DFT results

[DFT (PBE)] TaNbC₂ [R-3m], ε_biax = -3% in the (0001) plane: average DOS within approximately ±0.2 eV of the Fermi level = 0.338 states/eV per atom, average band velocity magnitude at EF = 7.613 10⁵ m/s, strain energy Es = 40.86 meV per atom, average in-plane normal stress (+ tensile, − compressive) = -20.25 GPa
[DFT (LDA)] Au3Sn [P-6m2], at 5 GPa: ΔV/V = -3.401 %